First-principles data

## ordered Ta0.5Nb0.5P (space group Imm2, No. 44)
PET-OMAD-S (machine-learned potential) results
energy relative to the C2 ordering: -0.714 meV per atom